Calculated properties

1. (112̄3)-oriented rhombohedral NdFe₃B₄O₁₂ surface (R32), O termination above a half layer of O, Nd, a half layer of B, a half layer of O, O, BO, a half layer of Fe and O, from the bulk band edges: HSE06 (remark: 4f levels left out) conduction band minimum below the vacuum level 3.88 eV
2. (001)-oriented monoclinic ScAgBaTe₃ surface (P2₁/m), Te termination above Te and Sc, from the bulk band edges: HSE06 conduction band minimum below the vacuum level 4.28 eV